Computed values

[r2SCAN+U+rVV10] 2H-copper aluminum oxide: net spin moment = 0.0 μB/atom
[r2SCAN meta-GGA] Ba₈W₁₆SiO₅₁(TeO₃)₇ (Cm): net spin moment = 0.0 μB/atom
[r2SCAN+D4] Nb₂Te (P2₁/m): net spin moment = 0.0 μB/atom
[r2SCAN meta-GGA] Mg2Sn2As3P (C2): net spin moment = 0.0 μB/atom
[r2SCAN meta-GGA] NiCoCr₄S₈ (F4̄3m): net spin moment = 0.5 μB/atom
[r2SCAN meta-GGA] AlTaO4 (P2/c): net spin moment = 0.0 μB/atom
[r2SCAN+rVV10] NaCl-type gadolinium antimonide: net spin moment = 0.0 μB/atom
[r2SCAN+rVV10] HgBiP (P3m1): net spin moment = 0.0 μB/atom
[r2SCAN meta-GGA] WBe₁₆Sn₇Ge₈As₃₂ (P4̄) (remark: the magnetic order is undecided): net spin moment = 0.0 μB/atom
[r2SCAN meta-GGA] rubidium triborate (P2₁2₁2₁): net spin moment = 0.0 μB/atom
[r2SCAN meta-GGA] ScTi2N (Cmmm): net spin moment = 0.0 μB/atom
[r2SCAN meta-GGA] Bi7Ta3O18 (P1): net spin moment = 0.0 μB/atom
[GGA-PBEsol] Zr5C3As2 (R-3m): net spin moment = 0.0 μB/atom
[r2SCAN meta-GGA] magnesium pyroarsenate (C2): net spin moment = 0.0 μB/atom
[r2SCANh] Mg₁₆PS₁₅ (Fmm2) (remark: the magnetic order is undecided): net spin moment = 0.0 μB/atom
[HSE06 hybrid DFT] strontium orthogermanate (Pna2₁): net spin moment = 0.0 μB/atom
[r2SCAN+rVV10] Ag₂SiTe₂Se (Imm2): net spin moment = 0.0 μB/atom
[r2SCAN meta-GGA] CaZnBi2 (I4/mmm): net spin moment = 0.0 μB/atom
[r2SCAN meta-GGA] NdAu₂Al₃ (P6/mmm) (remark: 4f moments left out): net spin moment = 0.0 μB/atom
[r2SCAN meta-GGA] Ta₂Al (I4/mcm): net spin moment = 0.0 μB/atom
[r2SCAN+rVV10] sodium yttrium sulfate (C2/m): net spin moment = 0.0 μB/atom
[r2SCAN meta-GGA] Zr₂Co₁₂P₇ (P6̄): net spin moment = 0.4 μB/atom
[r2SCAN+rVV10] Ruddlesden-Popper Sr₂HfO₄ (I4/mmm): net spin moment = 0.0 μB/atom
[r2SCAN meta-GGA] α-Cd3P2 (P42/nmc): net spin moment = 0.0 μB/atom